Calculated properties

With rev-vdW-DF2//r²SCAN+rVV10, we obtain for (cyclopentadienyl)tris(dimethylamido)hafnium adsorbed on a full inhibitor layer of trichloro(propyl)silane (bound by Si(nPr)Cl3 → SiC3H7* + 3 Cl*; 1.3 per nm²) on clean tungsten (110) surface (1.48 nm² surface unit cell) (remark: not checked against measurements; the inhibitors move aside, over an unknown barrier) a molecular E_ads, negative for exothermic adsorption of -0.81 eV.
Calculations on tricarbonyl(cycloheptatriene)molybdenum adsorbed on a full inhibitor layer of trimethoxy(propyl)silane (bound by Si(nPr)(OMe)3 → SiC5H13O2* + CH2O* + ½ H2; 2.0 per nm²), less one molecule per cell, on clean molybdenum (110) surface (1.54 nm² surface unit cell) with optB88-vdW//r²SCAN+rVV10 (remark: not checked against measurements; a structure isn't fully relaxed) yield a molecular E_ads, negative for exothermic adsorption of -2.02 eV.
Calculations on H2 adsorbed on methylated amorphous SiO2 (a model of SiOCH), with 2.8 Si-CH3 and 1.4 OH per nm², carrying the product of O-H* + Ru(PhEt)(Et-chd) → O-Ru(PhEt)(Et-chd·H)* (1.45 nm² surface unit cell) with rev-vdW-DF2//r²SCAN+rVV10 (remark: not checked against measurements; one patch of a glass that a learned potential made; the slab may have a lower form) yield a molecular E_ads, negative for exothermic adsorption of -0.06 eV.
Calculations on tetrakis(ethylmethylamido)hafnium adsorbed on a full inhibitor layer of butylphosphonic acid (bound by BuPO3H2 → PC4H10O3* + ½ H2; 5.7 per nm²), less one molecule per cell, on clean ruthenium (0001) surface (1.57 nm² surface unit cell) with rev-vdW-DF2//r²SCAN+rVV10 (remark: not checked against measurements; the reference layer relaxed to a lower form) yield a molecular E_ads, negative for exothermic adsorption of -0.61 eV.